Calculated properties

Compound & Symmetry & System & Method & Result & experiment \\
\hline
monoclinic RhAl₃O₆ & C2 & - & r2SCAN+rVV10 & magnetization M 0.00 μB/atom & - \\
hexagonal BeB₂C₂ & P6₃/mmc & - & r2SCAN meta-GGA & calculated Eg 0.12 eV & - \\
trigonal V₂H & P3̄m1 & - & r2SCAN meta-GGA & formation energy -0.01 eV/atom & - \\
Th2SbN2 & I4/mmm & - & r2SCAN meta-GGA & mass density 8.94 g cm⁻³; cohesive energy 6.55 eV/atom; total DOS at the Fermi energy 0.18 per eV per atom & density 9.17 g/cm³ (U2N2Sb type, X-ray density) \\
monoclinic LaKP₂S₆ & P2₁ & - & r2SCAN meta-GGA & mass density 2.86 g cm⁻³; E_compound − E_competing phases 6 meV atom⁻¹; cohesive energy 4.12 eV/atom & - \\
hexagonal Cu₂Pt₃Eu & P6/mmm & - & r2SCAN+U, with Eu²⁺ and U = 5 eV & bottom of the unoccupied 4f states (r2SCAN+U) 9.1 eV; position of the highest occupied 4f level (r2SCAN+U) -1.0 eV & - \\
hexagonal NbS₂ & P6̄m2 & - & r2SCAN+rVV10 & cell volume per atom 21.4 Å3/atom & - \\
RbVS2 & C2/c & - & r2SCAN+rVV10 & maximum local magnetic moment 1.40 μB; spontaneous magnetization 0.00 T; energy of the lowest non-ferromagnetic order relative to the ferromagnetic state -23 meV per magnetic atom & - \\
CsCuZn2Se3 & Ama2 & - & DFT (PBEsol) & formation energy -0.67 eV/atom & - \\
hexagonal GaMgU & P6̄2m & - & r2SCAN meta-GGA & cell volume per atom 23.1 Å3/atom & - \\
Ni2PdF6 & P-31m & - & r2SCAN+rVV10 & cell volume per atom 11.7 Å3/atom & - \\
trigonal VMnKO₄ & P321 & gap: HSE06, wavelength: 589, thickness: 500 & an independent-particle absorption spectrum (r2SCAN+U, shifted to HSE06's gap) & constringence 20.0 & - \\
orthorhombic RuSr₂Si₃ & Fmmm & - & DFT (PBE) & mass density 4.24 g cm⁻³; E_compound − E_competing phases 175 meV atom⁻¹; cohesive energy 4.31 eV/atom; total DOS at the Fermi energy 0.75 per eV per atom & - \\
anti-Ruddlesden–Popper Ca₄As₂O & I4/mmm & - & diffusion Monte Carlo on cohesion (with LDA's fixed nodes) & DMC cohesive energy 4.12 eV/atom & - \\
rhombohedral HfB & R3̄m & - & DFT (PBE) & cell volume per atom 13.3 Å3/atom & - \\
monoclinic V₂NbNaO₆ & C2/m & - & r2SCAN+U & maximum local magnetic moment 1.45 μB; spontaneous magnetization 0.00 T; energy of the lowest non-ferromagnetic order relative to the ferromagnetic state -18 meV per magnetic atom & - \\